Formula & Case & Functional & Remark & ΔE(upright or heaped − flat-lying) [eV] \\
\hline
In_5 cluster on a 1T-SnS$_{2}$ monolayer & non-reacted adsorption configuration & rev-vdW-DF2 & the same calculation in r2SCAN+rVV10 missed its lab check & 0.28 \\
4-atom In cluster on the bare RuAl(110) surface & non-reacted adsorption configuration & RPBE & the same calculation in r2SCAN+rVV10 missed its lab check; a larger cell may hold a lower, longer shape & 0.65 \\